Calculated properties

PtCu5Al6 in Pmmm by DFT-r2SCAN (remark: doubtful: the k-mesh, or the interpolation on it, may be too coarse) -> lattice constant a 3.158 Å, unit cell dimension b 5.960 Å, c 8.428 Å
ZrTa$_{3}$WC$_{5}$ in Cm, biaxially strained by +0.75% in the (010) plane by DFT-PBEsol -> lattice constant a 10.55 Å, unit cell dimension b 3.136 Å, c 7.795 Å, mass density 13.00 g/cc, nearest-neighbor distance averaged over all atoms 2.204 Å, minimum first-shell distance around C 2.179 Å